Simulation summary

* Ta-doped Σ9 (114)[11̄0] symmetric tilt grain boundary of fcc Cu, Cu-site substitution in the boundary plane, coverage one solute per 1.08 nm²: r2SCAN meta-GGA (remark: this method missed its lab check) dopant or impurity segregation energy, bulk Cu substitutional site as zero (negative if trapped) -0.01 eV